DFT results

With r2SCAN, we obtain for Cd on Ga's site next to Mg on Ga's site in wurtzite GaN (P63mc) (net spin 1 μB at charge -1 and 0 μB at charge -2) (remark: the pair isn't bound at some charges; this method missed its lab check) a (−/2−) CTL above the VBM of 0.76 eV and a (−/2−) CTL below the CBM of 1.60 eV.
With HSE06, we obtain for an Al self-interstitial in sapphire (Al2O3) (net spin 1 μB at charge +2 and 0 μB at charge +1) (remark: one charge is never the lowest (negative U)) a (2+/+) CTL above the VBM of 6.16 eV and a (2+/+) CTL below the CBM of 1.96 eV.
With HSE06, we obtain for substitutional Sc on the Hf site in ordered Hf0.5Zr0.5O2 (P-1, no. 2) (an ordered alloy) (remark: less sure for a partly filled d or f shell; the host's gap may be too narrow; not checked against measurements) a (+/−) CTL above the VBM of 0.96 eV and a (+/−) CTL below the CBM of 4.48 eV.